Calculated properties

Within HSE06, Mg on Si's site next to N on O's site in alpha-quartz SiO2 (P3221) (charge 0, spin 1/2, about C1 symmetry, nucleus: Si with 4 O at 1.60 to 1.71 Å, 2.87 Å from the atom with the most spin) (remark: the isotropic part lacks core polarization) is found to have a smallest-magnitude principal value of the ²⁹Si hyperfine tensor of -1.48 MHz, a middle principal silicon-29 HFC value by magnitude of -1.94 MHz and a largest-magnitude principal value of the ²⁹Si hyperfine tensor of -7.99 MHz.

Within r2SCAN on r2SCAN+rVV10 geometries, a surface Mo atom (bonded to 10 Mo, and to C of the adsorbate; level with the adsorbate-free surface's top heavy atom; one of 4 alike) beside intact adsorbed Ru(EtCp)2 on bare Mo(110) (coverage 0.89 per nm²) (remark: partly dissociated, with a bond stretched by over 18%) is found to have a ground-state Bader charge of Mo of 0.13 e and a Bader charge of Mo with the core hole (hole charge included) of -0.31 e.

Within r2SCAN+rVV10, the short-circuited Ru(0001)/Pca2_1-Hf0.5Zr0.5O2(111)/Ru(0001) heterostructure (6 cation planes thick, ordered alloy, hcp Ru strained to fit the film, abrupt single-domain model, polarization counted from cubic fluorite, with 1 O removed for each outermost cation at its top interface, at the top electrode) (remark: this method missed its lab check; includes any change in the interface's bonding) is found to have an n-type Schottky barrier for P away from the electrode relative to P toward it of 0.13 eV, a change in electron barrier height on polarisation reversal (away from the electrode minus towards it, rescaled to a thick film) of 0.13 eV and a λ_eff of 0.017 Å.

A Ga atom (neighbours O at 1.85, 1.85, 1.92, 1.93 and 2.14 Å; nearest metal Ga at 2.93 Å; 4.98 Å from the defect) at an O vacancy holding one H (charge 0; as H on metal; the missing O was bonded to 3 Ga; nearest metals Ga at 1.7 Å, Ga at 1.8 Å, Ga at 1.9 Å, Ga at 3.3 Å and Ga at 3.3 Å) in amorphous Ga2O3 was studied in HSE06 on r2SCAN geometries (remark: a learned potential made the glass; this form is never the stable one in HSE06), where its s-like net spin within the atom's PAW radius equals 0.003 electrons, its p-electron spin moment of the atom within its PAW sphere equals 0.002 electrons and its l = 2 spin population in the atom's PAW augmentation sphere equals 0.001 electrons.

Within HSE06 on r2SCAN geometries, interstitial In in a-SiN:H with 20 at.% H (in charge state +3, E_F = (E_VBM + E_CBM)/2, averaged over the most favourable site per cell) (remark: not checked against measurements; the glass is a bond-switching model; the guest binds to a flaw of the glass in some cells) is found to have a solution energy relative to a free In atom of 2.43 eV.

Within HSE06 on r2SCAN geometries, an O atom (bonded to 2 In and 1 Ga at 1.84 to 2.13 Å) in amorphous phase of In-Ga-Zn-O with 2:2:1 cation stoichiometry (quenched structure 4, no defects) (remark: such values missed their lab check; a learned potential made the glass) is found to have a ¹⁷O quadrupolar coupling constant C_Q of 4.20 MHz.

Ca3Pd2 (R-3) (r2SCAN structure) was studied in PBEsol, where its Sharvin conductance per unit area through the (0001) plane equals 0.273 ×10¹⁵ S/m², its Sharvin conductance per unit area through the (10-10) plane equals 0.224 ×10¹⁵ S/m², its Sharvin conductance per unit area through the (11-20) plane equals 0.224 ×10¹⁵ S/m² and its Sharvin conductance per unit area through the (10-11) plane equals 0.233 ×10¹⁵ S/m².

Within RPBE//r2SCAN+rVV10, the ligand transfer F* + Hhfac → hfac* + HF, which hands hfac to a top Mg atom (originally bonded to 5 F) on (110) MgF2 (cell area 1.58 nm²) (remark: r2SCAN+rVV10 missed its lab check on barriers; a lower path may exist; the products lie above the transition state; the saddle covers only part of the step) is found to have an activation barrier from the start of the path of 0.31 eV and a transition-state energy vs. reactants at infinite separation of 0.11 eV.

gaseous GaF(C2H5)2 was studied in ωB97M-V//r2SCAN+rVV10 (remark: only r2SCAN+rVV10 has a lab check's verdict), where its ΔE for 2 monomers → dimer, per dimer equals -1.75 eV.

Within RPBE, a Ga_Si center in fluorite-type cobalt disilicide (remark: not checked against measurements) is found to have a triply degenerate eigenvalue of the elastic dipole tensor (> 0 for dilatation of the crystal) of 4.2 eV.

The reaction N-H* + Ru(tmm)(CO)3 → N-Ru(CO)3(tmm·H)* (Ru(tmm)(CO)3 = tricarbonyl(trimethylenemethane)ruthenium) at a full inhibitor layer of acetylacetone (enol) (bound by Hacac + NH2* → C5H7O2* + NH3; 3.4 per nm²) on a-Si3N4 slab terminated by NH2 (4.3 nm⁻²) and NH (4.3 nm⁻²) (in-plane cell area 1.16 nm², pressure of the gas 10 Pa) was studied in transition-state theory on HSE06-D3(BJ)//r2SCAN+rVV10 (remark: not checked against measurements; from a constrained structure, not a true saddle; its edge-sharing tetrahedra may be unusually reactive; one patch of a glass that a learned potential made; the final products' energy is unknown; the slab has a lower form; with estimated vibrations), where its log10 of net reaction events per site per second at 150 °C, disregarding competing reactions equals -45.5, its log10 of net reaction events per site per second at 250 °C, disregarding competing reactions equals -36.9 and its log10 of net reaction events per site per second at 350 °C, disregarding competing reactions equals -31.0.

The reaction HfI3* + F* + HI(g) → HfI4* + HF(g) at a top Hf atom (originally bonded to 5 F and 1 O) on amorphous HfO2 (6.7 F nm⁻²) (cell area 1.19 nm²) was studied in HSE06-D3(BJ)//r2SCAN+rVV10 (remark: not checked against measurements; a state may be metastable; one patch of a glass that a learned potential made; the surface is metastable, as it has a lower form), where its reaction energy of ligand uptake equals -0.08 eV.